| compound | symmetry | system | theory | min. optical phonon freq. at Γ (imag. as negative) [cm⁻¹] |
|---|---|---|---|---|
| Zr2Cd | I4/mmm | - | r2SCAN | 99.64 |
| Ga5PAs3Sb | R3m | on the lattice of In5PAs3Sb | r2SCAN | 40.07 |
| NaScRu2O6 | I-42m | - | SevenNet-l3i5 (machine-learned potential) | -227.2 |
| InScN2 | P3m1 | - | WC | 121.8 |
| AgAl | P-6m2 | biaxially strained by +1.6% in the (0001) plane | PBE | 127.6 |
| 2H-tungsten(IV) sulfide | - | - | rev-vdW-DF2 | 26.41 |
| SrCaZr2O6 | P4/mmm | - | LDA | -170.4 |
| zinc-blende ZnS | F-43m | -1% uniaxial strain along [111] | PBEsol | 282.2 |
| BaCaMg4As4 | P2/m | biaxially strained by -1.6% in the (001) plane | PBEsol | 88.37 |
| GeSSe | - | sheet | SevenNet-0 (machine-learned potential) | 98.36 |
| Mg2AsBr | R3m | at p = 2 GPa | PBE | 47.00 |
| wurtzite ZnO | P63mc | +1.6% uniaxial strain along [1-100] | MACE-MPA-0 (machine-learned potential) | 92.56 |